Simulation summary

Q: What does GGA-PBEsol give for Hg1 Li1 Rb1 Te2 (space group #119)?
A: The directionally averaged hole effective mass (harmonic mean) is 0.187 m_0, the Voigt–Reuss–Hill shear modulus is 10.29 GPa, the Hill-averaged Young's modulus is 26.56 GPa, the C11 is 47.30 GPa and the C12 is 7.24 GPa.

Task: estimate the r2SCAN+rVV10 result for OsN3O3Br (space group P63mc) (remark: doubtful).
Answer: directionally averaged hole effective mass (harmonic mean) 3.227 m_0

Q: What does r2SCAN+D3(BJ) give for alpha-O (space group #12) (at 3 GPa) (remark: doubtful)?
A: The directionally averaged hole effective mass (harmonic mean) is 3.532 m_0.

Task: estimate the r²SCAN result for Cd6ZnS2Se5 (space group R3m).
Answer: directionally averaged hole effective mass (harmonic mean) 0.296 m_0

Task: estimate the r²SCAN result for Se3 Sr1 Zr1 (space group #62).
Answer: directionally averaged hole effective mass (harmonic mean) 0.394 m_0

Task: estimate the rev-vdW-DF2 result for Ag4SF2 (space group I4/mmm).
Answer: directionally averaged hole effective mass (harmonic mean) 0.815 m_0

Task: estimate the r²SCAN result for In3Ga4P3As4 (space group R3m) (remark: doubtful: the gap is so narrow that the bands may be inverted).
Answer: directionally averaged hole effective mass (harmonic mean) 0.140 m_0

Q: What does r2SCAN+D4 give for Bi2 S3 (space group #11) (on the lattice of Bi2Se3) (remark: doubtful)?
A: The directionally averaged hole effective mass (harmonic mean) is 1.311 m_0.

Q: What does HSE06+D3(BJ) give for C18H8N4O2 (space group #12) (remark: doubtful)?
A: The directionally averaged hole effective mass (harmonic mean) is 1.842 m_0.

Task: estimate the GGA-PBEsol result for Al1 Cu2 In1 S1 Se3 (space group #1).
Answer: directionally averaged hole effective mass (harmonic mean) 0.280 m_0 and median energy of optical transitions 3.828 eV

Q: What does r²SCAN give for As3 Rh4 Sb1 Zr4 (space group #215)?
A: The directionally averaged hole effective mass (harmonic mean) is 0.348 m_0.

Task: estimate the r2SCAN-L result for MgCd3Se3Te (space group Amm2) (on the lattice of MgZn3Se3Te) (remark: doubtful: a control may not isolate what it is meant to, or may not be quite as described).
Answer: directionally averaged hole effective mass (harmonic mean) 0.360 m_0

Task: estimate the PBEsol+D3(BJ) result for C16H10ZnN4O2 (space group #2).
Answer: directionally averaged hole effective mass (harmonic mean) 2.547 m_0

Q: What does r²SCAN give for F1 K3 O4 Se1 (space group #140) (remark: doubtful)?
A: The directionally averaged hole effective mass (harmonic mean) is 3.026 m_0.

Q: What does r²SCAN give for cubic BaZrO3 (space group #221) (-2% biaxial strain in the (110) plane)?
A: The directionally averaged hole effective mass (harmonic mean) is 1.292 m_0, the E(ε) − E(0) is 12.72 meV/atom and the mean in-plane normal stress in the tension-positive convention is -7.083 GPa.

Task: estimate the GGA-PBEsol result for AlPb2NbO6 (space group Amm2).
Answer: directionally averaged hole effective mass (harmonic mean) 0.457 m_0

Task: estimate the rVV10 result for C6H8O4 (space group #1) (at 4 GPa) (remark: doubtful).
Answer: directionally averaged hole effective mass (harmonic mean) 4.167 m_0

Task: estimate the vdW-DF2 result for ordered Rb0.8Cs0.2H (space group #166) (remark: doubtful).
Answer: directionally averaged hole effective mass (harmonic mean) 0.894 m_0

Q: What does r²SCAN give for Au1 F6 I1 (space group #225)?
A: The directionally averaged hole effective mass (harmonic mean) is 0.496 m_0.

Task: estimate the r2SCAN+D3(BJ) result for C5H13N3O3 (space group #2) (-1% biaxial strain in the (001) plane) (remark: doubtful).
Answer: directionally averaged hole effective mass (harmonic mean) 8.356 m_0

Task: estimate the r2SCAN+SOC result for GdOH (space group R-3m).
Answer: directionally averaged hole effective mass (harmonic mean) 0.852 m_0, maximum local spin moment 6.690 μ_B and magnitude of the largest atomic orbital magnetic moment 0.007 μ_B

Task: estimate the GGA-PBEsol result for Pb7 Se5 Te2 (space group #160).
Answer: directionally averaged hole effective mass (harmonic mean) 0.486 m_0

Q: What does HSE give for Cu2MnCl4 (space group I-4)?
A: The directionally averaged hole effective mass (harmonic mean) is 1.740 m_0 and the maximum local spin moment is 4.532 μ_B.

Task: estimate the MS1 result for Al2 Ge1 Se1 (space group #122) (-1.6% biaxial strain in the (001) plane).
Answer: directionally averaged hole effective mass (harmonic mean) 0.510 m_0, E(ε) − E(0) 4.208 meV/atom and mean in-plane normal stress in the tension-positive convention -1.738 GPa